Computed values

RbCaF3(100) slab in P4/mbm, 12.5 Å film by r²SCAN => surface energy σ 0.58 J/m^2
In2SeS in Pmn21, (110) surface, 3.8 Å film by PBEsol+D3(BJ) (remark: doubtful: it includes the strain energy of another functional's geometry) => surface energy σ 0.48 J/m^2
La2Pd4InAl in P-3m1, (10-10) surface, 3.9 Å film by MS1 (remark: doubtful: it includes the strain energy of another functional's geometry) => surface energy σ 1.35 J/m^2
Ge2Sb2SeTe4(010) slab in Cm, 11.8 Å film by r2SCAN+rVV10 (remark: doubtful: it includes the strain energy of another functional's geometry) => surface energy σ 0.25 J/m^2
Sc5CoAg4 in P4/mmm, (110) surface, 4.6 Å film by DFT-LDA (remark: doubtful: it includes the strain energy of another functional's geometry) => surface energy σ 1.46 J/m^2
CaMgS2(001) slab in Cmcm, 8.2 Å film by SG4 => surface energy σ 0.35 J/m^2
SrCu2SiS4(100) slab in I-42m, 6.1 Å film by GGA-PBEsol => surface energy σ 0.38 J/m^2
SrMg2SnSi(100) slab in I4mm, 9.2 Å film by DFT-LDA => surface energy σ 1.02 J/m^2